ordered BaMgAl$_{0.25}$Ga$_{0.75}$ [No. 107]; GGA-PBEsol; volume 29.8 A^3/atom
β-B$_{3}$Si, sulfur incorporated on the silicon sublattice ($\mathrm{S_{Si}}$) (site 2 of 2), 1 in 8; PET-OMAD-S (machine-learned potential); energy of substitution -0.27 eV
YAuSi [No. 62], (001) facet, 3.9 Å film; GGA-PBEsol; surface energy 1.55 J m⁻²
TiAl [Pmma], (010) surface, 17.4 Å film; LDA (remark: doubtful: it includes the strain energy of another functional's geometry); surface energy 1.79 J m⁻²
Y8SiTe3Se3 [R-3m], neutral Te-on-Se antisite, 30-atom cell, from the pure elements; MACE-MPA-0 (machine-learned potential); E$_{form}$ 1.11 eV
AgGaS2 [Pmn21], (100) surface, 3.9 Å film; MGGAC; ionization potential (IP) 6.03 eV
SrRhZn, thin (100)-oriented layer, about 9 Å thick (on the ordered crystal's own axes); HSE (remark: doubtful); average DOS within approximately ±0.2 eV of the Fermi level 0.234 states/eV per atom
Mn$_{3}$Co$_{4}$Si [No. 139], nickel incorporated on the manganese sublattice ($\mathrm{Ni_{Mn}}$) (site 1 of 2), 1 in 12; GGA-PBEsol; energy of substitution 0.51 eV
disodium hexafluorotitanate (Na$_{2}$TiF$_{6}$) [No. 162]; HSE; unit-cell edge length a 5.401 Å; length of lattice vector c 4.656 Å; theoretical density 2.934 g/cm^3; mean nearest-neighbor separation 1.973 Å; mean Na–neighbor distance (6 nearest neighbors) 2.314 Å [expt.: Na2TiF6 (hexagonal, P-3m1): density = 2.78 g/cm³]
Ga3AlN3P [Pm], neutral Ga vacancy (site 1 of 3), 32-atom cell; r2SCAN+rVV10 (remark: doubtful: the moment doesn't fit the electron count, so bands are partly filled on this k-mesh); net magnetic moment of the simulation cell (spin only) 0.852 μ_B; largest on-site spin moment 0.222 μ_B
SbNSe [No. 14]; rev-vdW-DF2; E$_{f}$ -0.05 eV atom⁻¹
Ti$_{2}$MoCu [No. 123], (110) facet, 8.9 Å film; HSE; average DOS within approximately ±0.2 eV of the Fermi level 0.696 states/eV per atom